Crystal, Theory, Remark, Result
Fm-3m NbC(100) on R-3m B6P(10-11), r²SCAN+rVV10, -, shortest distance across 1.66 Å; interface dipole -2.03 eV
SrP(101̄0)/CuInS₂(101) interface, r²SCAN+rVV10, -, work of separation 1.32 J/m²; shortest distance across 2.63 Å; interface dipole -2.32 eV
PdAs₂(110)/NiAs(101̄0) interface, r²SCAN+rVV10, -, work of separation 1.52 J/m²; shortest distance across 2.36 Å; contact potential -0.39 eV
Co on amorphous HfO2, r2SCAN, a learned potential made the glass; this method failed a lab check: effective work function on HfO₂, effective work function 4.295 eV
amorphous Mg1O0.61N0.26 on monolayer WSe2, r²SCAN with hybrid band edges, a learned potential made the glass; this method failed its lab check, electron barrier 1.495 eV; hole barrier -0.004 eV
InAs(001)–Sb interface, r2SCAN, -, interface energy 0.65 J/m²
epitaxial La₂O₃/Si(111) interface, r²SCAN+rVV10, not checked against measurements, electronic permittivity of the film along the normal 4.30
ZnTe(110)/AgAlSe₂(101) stack, r²SCAN+rVV10 with HSE06 band edges, -, valence offset (film less substrate) 0.45 eV; conduction offset (film less substrate) 0.18 eV